Calculated properties

| Crystal | Theory | Remark | Thermochemical threshold energy at 0 K [eV] |
|---|---|---|---|
| gas-phase dissociative ionization e⁻ + GaMe3(PMe3) → GaMe2(PMe3) + CH3⁺ + 2 e⁻ | ωB97M-V//ωB97X-D3(BJ) | not checked against measurements | 13.01 |